DFT results

rhombohedral Ge$_{5}$SSe$_{3}$Te in R3m, (0001)-plane biaxial strain: +0.5% by r²SCAN -> lowest optical phonon at the zone centre (negative if imaginary) 35.21 cm⁻¹
trigonal CdGa$_{2}$SiO$_{6}$ in P$\bar{3}$m1 by rVV10 -> lowest optical phonon at the zone centre (negative if imaginary) 42.03 cm⁻¹
rhombohedral InAl$_{4}$AsSb$_{4}$ in R3m, uniaxially strained by +0.75% along [11$\bar{2}$0] by PBEsol -> lowest optical phonon at the zone centre (negative if imaginary) 29.51 cm⁻¹
alpha-oxygen in C2/m, pressurized to 3 GPa by PBEsol+D3(BJ) -> lowest optical phonon at the zone centre (negative if imaginary) 165.1 cm⁻¹
tetragonal WNi$_{3}$In$_{2}$ in P4/mmm, fixed WNi$_{3}$Mg$_{2}$ cell by HSE06 -> lowest optical phonon at the zone centre (negative if imaginary) 86.64 cm⁻¹
hexagonal SrIr$_{3}$B$_{2}$ in P6/mmm by LDA -> lowest optical phonon at the zone centre (negative if imaginary) 90.99 cm⁻¹
trigonal SnGeTiO$_{6}$ in P312, fixed SnGeSiO$_{6}$ cell by MACE-MPA-0+D3(BJ) (machine-learned potential) -> lowest optical phonon at the zone centre (negative if imaginary) 134.7 cm⁻¹
TiPtRhZn in I-4m2 by PBEsol -> lowest optical phonon at the zone centre (negative if imaginary) 131.2 cm⁻¹, resistivity from phonons at 300 K (in the basal plane) 30.62 μΩ cm, resistivity from phonons at 300 K (along c) 4.410 μΩ cm, electron-phonon coupling constant λ 0.207, electrons' mean free path at 300 K 12.74 nm
orthorhombic perovskite yttrium indium oxide, +1.5% shear, axes [001] and [010] by PBEsol -> lowest optical phonon at the zone centre (negative if imaginary) 31.37 cm⁻¹, mean electronic relative permittivity 4.664, long-wavelength refractive index (mean over directions) 2.160
trigonal Rb$_{2}$YScS$_{4}$ in P$\bar{3}$m1 by r²SCAN -> lowest optical phonon at the zone centre (negative if imaginary) 52.79 cm⁻¹, mean electronic relative permittivity 4.768, long-wavelength refractive index (mean over directions) 2.184, birefringence (extraordinary less ordinary index) -0.255
rhombohedral Pd$_{3}$Se$_{2}$ in R32 by HSEsol -> lowest optical phonon at the zone centre (negative if imaginary) 121.1 cm⁻¹
Ti2W5 in R-3m by r²SCAN -> lowest optical phonon at the zone centre (negative if imaginary) 128.8 cm⁻¹